Simulation summary

Compound  Functional  Remark  Result
one Nb atom on free-standing monolayer 1H-WS2 with two S vacancies, one in each face and as close as they can be  rev-vdW-DF2 on r2SCAN+rVV10 geometries  not checked against measurements  penetration barrier through the sheet from the landing site 4.15 eV
one Au atom on free-standing pristine monolayer GaS  HSE06+rVV10 on r2SCAN+rVV10 geometries  not checked against measurements; a trap on the path costs more to leave  penetration barrier through the sheet from the landing site 0.97 eV
one Ir atom on a substrate-free 1T-HfS2 single layer with an isolated S vacancy in the upper atomic plane of S  HSE06+rVV10 on r2SCAN+rVV10 geometries  not checked against measurements  Ea for penetration of the sheet from above, from the landing site 1.72 eV; energy barrier for penetration through the sheet from below, measured from the landing site 1.69 eV
1T-HfSe2 monolayer, free-standing, with adjacent upper-face and lower-face Se vacancies at minimum separation and one Mn atom  RPBE on r2SCAN+rVV10 geometries  not checked against measurements; the top is a crossing of two electronic states; the empty opening is metastable; assumes that the spin changes freely  penetration barrier through the sheet from the landing site 1.25 eV